First-principles data

formula & symmetry & functional & formation energy [eV/atom] \\
\hline
Ag2CdSnSe2S2 & C2 & r²SCAN+rVV10 & -0.41 \\
RuC$_{4}$O$_{4}$F$_{6}$ & P$\bar{1}$, #2 & r²SCAN+rVV10 & -1.44 \\